{"compound": "a shorted capacitor of polar (Pca21) Hf0.5Zr0.5O2 (001) between Ta-ended TaN(111) electrodes", "system": "8 cation planes thick, ordered alloy, rock-salt TaN strained to fit the film, abrupt single-domain model, polarization counted from cubic fluorite, with 1 O added for each outermost cation at its top interface, polarized toward the top interface", "method": "RPBE on r2SCAN+rVV10 geometries", "remark": "not checked against measurements; an electrode reconstructed; an electrode reconstructed in the reference capacitor; includes any change in the interface's reconstruction", "energy change from the stoichiometric interface (relative to O2 at 0 K, uncorrected) [eV per O added]": -3.85}
{"compound": "shorted metal-ferroelectric-metal structure of Pca2_1 Hf0.5Zr0.5O2(001) with O-terminated IrO2(100) as top and bottom electrodes", "system": "8 cation planes thick, ordered alloy, rutile IrO2 strained to fit the film, abrupt single-domain model, polarization counted from cubic fluorite, with 1 O added for each outermost cation at its top interface, polarized away from the top interface", "method": "PBEsol on r2SCAN+rVV10 geometries", "remark": "not checked against measurements; the film became distorted at an interface; the reference film became distorted at an interface; includes any change in the interface's reconstruction", "energy change from the stoichiometric interface (relative to O2 at 0 K, uncorrected) [eV per O added]": 0.53}
{"compound": "RuAl(110)/Pca2_1-Hf0.5Zr0.5O2(001)/RuAl(110) heterostructure under short-circuit boundary conditions", "system": "8 cation planes thick, ordered alloy, CsCl-type RuAl strained to fit the film, abrupt single-domain model, polarization counted from cubic fluorite, with 1 O added for each outermost cation at its top interface, polarized away from the top interface", "method": "r2SCAN+rVV10", "remark": "not checked against measurements; an electrode reconstructed; includes any change in the interface's reconstruction", "energy change from the stoichiometric interface (relative to O2 at 0 K, uncorrected) [eV per O added]": -3.63}